Task: estimate the r²SCAN result for the Y-Cu-Ga-Sn compound Y2Cu4Ga3Sn (P-4m2).
Answer: volume 18 Å³ per atom

Task: estimate the r²SCAN+rVV10 result for Y2GeSb (Cmcm).
Answer: permittivity at 633 nm (ε1) 8.8 and permittivity at 633 nm (ε2) 13

Task: estimate the r²SCAN result for ScMg2PN4 (Pmn21).
Answer: bulk over shear modulus 2.09, longitudinal sound speed 8.88 km/s, transverse sound speed 4.80 km/s, mean sound speed 5.35 km/s, Debye temperature 702 K and minimum lattice thermal conductivity 2.0 W/(m K)

Task: estimate the r²SCAN result for the Ba-In compound BaIn (Pmma).
Answer: unscreened plasma energy of free electrons 3.37 eV, least unscreened plasma energy over polarisations 1.98 eV, lowest plasmon 9.52 eV, sunlight absorbed by an opaque piece 45 %, daylight through a 10 nm film 23 % and width of hyperbolic range 0.06 eV

Q: What does r²SCAN+rVV10 shifted to the HSE06 gap give for VYSeS3 (P-1)?
A: The refractive index at 589 nm (at 40° from c) is 2.84, the refractive index at 589 nm (at 32° from b) is 3.07 and the refractive index at 589 nm (at 19° from a) is 3.51.

Task: estimate the r²SCAN shifted to the HSE06 gap result for NaBiWMoO8 (I-4).
Answer: refractive index at 589 nm (across c) 2.30 and refractive index at 589 nm (along c) 2.23

Task: estimate the r²SCAN result for Sr2Pd3Ge (strontium palladium germanide) (R-3m).
Answer: mean Bader basin volume (Sr) 17.7 Å³, mean Bader basin volume (Pd) 22.0 Å³ and mean Bader basin volume (Ge) 20.6 Å³

Q: What does r²SCAN+U give for Fr3Pu2Cl8 (francium plutonium chloride) (P-1)?
A: The other spins edge below the valence band top is 4.07 eV and the other spins edge above the conduction band bottom is 1.09 eV.

Task: estimate the HSE06 result for TlCoZrSe3 (thallium cobalt zirconium selenide) (P21/m).
Answer: theoretical band gap 1.0 eV

Q: What does r²SCAN+rVV10 give for La6GeSe2S3 (C2/m)?
A: The shear modulus is 42.0 GPa, the Young's modulus is 107 GPa, the Poisson ratio is 0.27, the density is 5.92 g/cm³, the hydrostatic bulk modulus is 77.3 GPa and the universal anisotropy index is 1.8.

Q: What does r²SCAN+U give for AcCrSbO6 (Cc)?
A: The volume is 14 Å³ per atom.

Task: estimate the r²SCAN+rVV10 result for BPSe4 (P222).
Answer: distance to the next valence band 0.19 eV

Task: estimate the r²SCAN+rVV10 result for B3 aluminum antimonide.
Answer: mean electron mass 0.35 electron masses
As measured, it has an electron mass of 0.3 m_e (optical).

Task: estimate the r²SCAN result for AgBSe2 (Cc).
Answer: energy above hull 73 meV/atom, cohesive energy 3.64 eV/atom and density 4.93 g/cm³

Task: estimate the r²SCAN result for the La-Ag-Au-Ga compound La2Ag3AuGa4 (P-4m2).
Answer: interband ε2 (0.5 eV) 68, interband ε2 (0.75 eV) 40, interband ε2 (1 eV) 26, interband ε2 (1.25 eV) 21, interband ε2 (1.5 eV) 22 and interband ε2 (2 eV) 13

Q: What does r²SCAN+rVV10 give for α-cesium antimony chloride (P-3m1)?
A: The band centre from the valence band top (filled shells, Cl 3p) is -2.99 eV.

Task: estimate the r²SCAN+rVV10 result for C15H18BrNO3 (P21).
Answer: quadrupole coupling size (Br) 550 MHz and highest NQR line (Br) 275 MHz

Q: What does r²SCAN give for YAlS3 (yttrium aluminum sulfide) (Pnma)?
A: The mean Bader charge (Y) is 2.05 e, the mean Bader charge (Al) is 2.37 e and the mean Bader charge (S) is -1.47 e.

Q: What does r²SCAN+rVV10 give for Rb3AgHg2Cl8 (rubidium silver mercury chloride) (P-3m1)?
A: The mean Bader basin volume (Rb) is 30.2 Å³, the mean Bader basin volume (Ag) is 18.1 Å³, the mean Bader basin volume (Hg) is 25.0 Å³ and the mean Bader basin volume (Cl) is 33.6 Å³.

Q: What does r²SCAN+rVV10 give for the La-Au-Bi compound LaAu2Bi (P63/mmc)?
A: The width of hyperbolic range is 0.00 eV and the mean interband ε2 from 800 to 2500 nm is 39.

Q: What does r²SCAN+rVV10 give for AgCdBr4 (silver cadmium bromide) (P2/m)?
A: The theoretical band gap is 0.3 eV.

Q: What does HSE06 give for Sr2Ag3US6 (strontium silver uranium sulfide) (C2/m)?
A: The theoretical band gap is 1.9 eV.

Q: What does r²SCAN give for Y2PtGeSi (C2/m)?
A: The plasma frequency is 2.83 eV, the rms Fermi velocity is 3.33 ×10⁵ m/s, the resistivity times mean free path is 23.9 ×10⁻¹⁶ Ω m², the lowest plasma frequency is 2.37 eV, the highest plasma frequency is 3.05 eV and the resistivity times mean free path along best axis is 19.5 ×10⁻¹⁶ Ω m².

Task: estimate the r²SCAN+rVV10 result for ordered BaTe0.25S0.75 (Cmmm).
Answer: mean electron mass 0.45 electron masses